First-principles data

1. wurtzite beryllium oxide (P6_3mc), Ce dopant on a Be site (CeBe): HSE distance from the Ce atom to its nearest neighbour, O (charge +2) 2.04 Å, displacement of the Ce atom from the lattice site (charge +2) 0.02 Å, distance from the Ce atom to its nearest neighbour, O (charge +1) 2.11 Å, displacement of the Ce atom from the lattice site (charge +1) 0.03 Å, distance from the Ce atom to its nearest neighbour, O (charge 0) 2.13 Å, displacement of the Ce atom from the lattice site (charge 0) 0.12 Å